Co2CuAl2 [R-3m], Ga substituting for Co, 1 in 14
functional: r²SCAN
lattice constant a: 2.676 angstrom
c lattice constant: 30.82 angstrom
mean dopant–neighbour distance over the 12 closest atoms: 2.645 angstrom
ΔV/V (per-atom volumes): 0.990 %

chalcopyrite ZnSnP2 [I-42d], Br substituting for P, 5% Br
functional: HSE06
lattice constant a: 5.698 angstrom
c lattice constant: 11.45 angstrom
mean dopant–neighbour distance over the 4 closest atoms: 2.832 angstrom
ΔV/V (per-atom volumes): 1.889 %

GaIn4Te4Se [Imm2]
functional: GGA-PBEsol
lattice constant a: 4.268 angstrom
b-axis lattice constant: 6.021 angstrom
c lattice constant: 21.34 angstrom
crystallographic density Dx: 6.774 g/cc
avg. NN distance rNN: 2.967 angstrom
smallest interatomic separation: 2.851 angstrom

W3B2 [P4/mbm]
functional: r²SCAN
lattice constant a: 6.031 angstrom
c lattice constant: 3.155 angstrom